First-principles data

| Crystal | Space group | Case | Method | Remark | Result | experimental value |
|---|---|---|---|---|---|---|
| AgNO₃ (silver nitrate) | P2₁2₁2, no. 18 | - | PBEsol | - | relative energy vs. the R3c polymorph 19.67 meV per atom | - |
| Cd2ZnF6 | P-3m1 | - | DD-PBE0 | - | theoretical minimum direct band gap 6.798 eV | - |
| ZnSn₄SeTe₄ | I4mm, no. 107 | - | AM05 | - | electronic DOS in a window of about ±0.2 eV centered on the Fermi energy 0.158 states/eV per atom | - |
| ScTaO₄ (scandium tantalate) | C2/m, no. 12 | - | MVS | - | theoretical minimum direct band gap 5.009 eV | - |
| rutile iridium oxide | - | -1% uniaxial strain along [100] | PET-OMAD-S (machine-learned potential) | without LO-TO splitting | top zone-centre optical mode 772 1/cm | unstrained IrO2 (rutile, P42/mnm): highest zone-centre phonon = 752 cm⁻¹ (A1g, highest of Raman-active modes only, Raman scattering) |
| CdSiF6 | R-3 | +2% biaxial strain in the (10-10) plane, other dimensions held | vdW-DF3-opt1 | - | theoretical Eg 4.90 eV | - |
| HfAsSb | P4/nmm, no. 129 | - | PBEsol | - | lowest optical-branch frequency at the BZ center (negative for an imaginary mode) 52.96 1/cm | - |
| In₄NP₃ | P3m1, no. 156 | - | GFN1-xTB (tight binding) | without LO-TO splitting | top zone-centre optical mode 418 1/cm | - |
| MgScHf | P3m1 | - | revTPSS | - | E_form 0.04 eV per atom | - |
| HfS₃ (hafnium trisulfide) | P2₁/m, no. 11 | - | optB88-vdW | - | V/N 20.6 Å3/atom | - |
| Cu2Al2Se3Te | C2 | - | PET-MAD-S 1.6 (machine-learned potential) | - | E_form -0.66 eV per atom | - |
| Nb₂CoRh₅ | I4/mmm, no. 139 | - | PET-OMat-S (machine-learned potential) | - | bulk modulus B0 227 GPa | - |